Formula & Space group & System & Theory & Remark & Result \\
\hline
CrCoP2 & Pmc21, No. 26 & (110) face, d_slab = 8.2 Å & PBEsol & - & density of states within about 0.2 eV of the Fermi level 0.832 states/eV per atom; spin polarisation near the Fermi level 15.84 %; largest spin moment on one atom 1.152 μB \\
GaAgP2Se4S2 & C2, No. 5 & - & MACE-MPA-0+D3(BJ) (machine-learned potential) & - & bulk modulus 30 GPa \\
Y4CTe2 & C2/m, No. 12 & - & PBEsol & doubtful: the average over energy may be far from the value at the Fermi level itself, and can even change the other way & density of states within about 0.2 eV of the Fermi level 0.678 states/eV per atom \\
L12 TiIr3 & Pm-3m & W substituting for Ti, 1 in 8 & TM & - & density of states within about 0.4 eV of the Fermi level 0.648 states/eV per atom \\
rock-salt RaO & - & - & HSE06 & - & computed widest gap near the Fermi level 3.158 eV; computed gap between filled and empty levels 3.158 eV \\
TcAg2Br6 & - & Zn(Ag) defect in a sheet, 1 out of 8 & MS-B86bl & doubtful: it includes the strain energy of another functional's geometry & substitution energy -1.29 eV \\
Ga2Ti3N & P4132, No. 213 & (001) face, d_slab = 8.5 Å & r²SCAN+rVV10 & - & work function 3.85 eV \\
Co3PtNi2 & - & (100) film, about 11 Å thick (on the ordered crystal's own axes) & PBEsol & - & density of states within about 0.2 eV of the Fermi level 1.175 states/eV per atom; spin polarisation near the Fermi level -68.48 %; largest spin moment on one atom 1.921 μB \\